First-principles data

β-Si3N4(0001) with surface group densities of 6.0 nm⁻² for NH2 and 6.0 nm⁻² for NH, etch step (*N)2(*NH)Si(OCH3) + HF(g) + H2O(g) → (*N)2(*NH)SiF + CH3OH(g) + H2O(g) (HF replacing OCH3, with H2O as the proton's relay), 1.50 nm² surface cell
functional: transition-state theory on rev-vdW-DF2//r²SCAN+rVV10
remark: r2SCAN+rVV10 missed its lab check on barriers; a lower path may exist
log₁₀[k(25 °C)/s⁻¹] for reaction from the adsorbed complex: -16.9
log₁₀[k(250 °C)/s⁻¹] for reaction from the adsorbed complex: -4.6
log₁₀[k(600 °C)/s⁻¹] for reaction from the adsorbed complex: 1.9

reaction [Si(OH)4] + HF ⇌ [SiF(OH)3] + H2O in aqueous solution
functional: r²SCAN-D4/SMD//B3LYP-D4 with no outer waters
remark: not checked against measurements, and ωB97M-V/SMD's mean absolute error on binding constants is 8.1 log units
log K at 25 °C: 6.8

bare Rh(111), C atom (in C8H10O2Ru; bonded to 3 C and Ru; one of 2 alike) of the adsorbed product of the step Ru(dmbd)(CO)3 → Ru(dmbd)(CO)2* + CO* (dmbd = 2,3-dimethylbutadiene), coverage 1.01 per nm²
functional: RPBE ΔSCF on r²SCAN+rVV10 geometries
remark: not checked against measurements; the product may have lower forms; a charge-transfer final state, so the main line may lie higher
core-level C 1s binding-energy shift (relative to C bonded to 3 C and Ru in gaseous Ru(dmbd)(CO)3, after adding the adsorbate-free surface's work function): -1.49 eV

perovskite (SrTiO3)_4 containing 1 substitutional Hf at Ti positions, P1 phase in a (001) film epitaxially constrained to the SrMoO3 lattice, referred to pseudocubic axes a ≤ b
functional: DFT (LDA)
remark: the same calculation in r2SCAN+rVV10 missed its lab check; for one orientation of the dopants; the cell is polar, so this may be a frozen ferroelectric's response; r2SCAN+rVV10 missed a lab check of how strain shifts anatase's soft mode; omits the quantum motion that keeps real SrTiO3 non-polar
a-axis soft-mode frequency: 89 cm^-1
ω_soft (E ∥ b): 29 cm^-1
soft-mode frequency ω_s in the c direction: 207 cm^-1
proportion of the ionic dielectric response along a arising from the soft phonon: 0.12
relative contribution of the soft mode to the lattice dielectric constant along b: 0.17
fractional soft-mode contribution to ε_ion along c: 0.27

In dangling bond (backed by two P and one O) with added H near the interface of Al2O3 on In-terminated InP(001), 0.4 Å into the InP from interface 1, its upper cation-terminated (001) face against Al2O3
functional: DFT (r2SCAN)
remark: one site in one model; this method missed its lab check
In-H bond length, charge state 0: 1.724 Å
ν̃_harm(In-H), charge state 0: 1790 cm^-1
anharmonic indium-hydrogen stretching wavenumber, charge 0: 1733 cm^-1
harmonic In-D bond-stretching wavenumber, charge state q = 0: 1272 cm^-1
anharmonic In-D LVM wavenumber, q = 0: 1243 cm^-1

dissociative (e,2e) reaction of gas-phase GeCl(NH2)2 leading to neutral Ge(NH2)2 and the Cl⁺ ion
functional: PBE0-D3(BJ)//ωB97X-D3(BJ)
remark: not checked against measurements
thermochemical threshold E_th(0 K): 15.11 eV

slab model of the monoclinic HfO2 (110) surface (P21/c, free-standing, 8 cation layers), each surface carrying 1 added HF per 38 Å²
functional: one-shot HSE06 on r²SCAN+rVV10 orbitals and geometries
remark: not checked against measurements; sensitive to the arrangement of H
ionization energy shift with respect to the bare film (referenced to the bulk band edge, average of both faces): 1.56 eV

α-quartz SiO2 [P3221], Zn on Si's site, in its lowest form at each charge
functional: hybrid DFT (HSE06)
remark: the supercell may bias an open shell's anisotropy; depends on the cell's size; not checked against measurements
Fermi level above E_V at which the stable charge state changes between 0 and -1, for a hydrostatic volume change of -1.5%: 2.322 eV
defect level E(0/-1) − E_v, (001) biaxial strain of -2%: 2.187 eV
CTL (0/-1) from the valence band edge at -1% strain, [100] uniaxial loading, most favourable orientation: 2.362 eV
CTL (0/-1) from the valence band edge at +1% strain, [100] uniaxial loading, most favourable orientation: 2.434 eV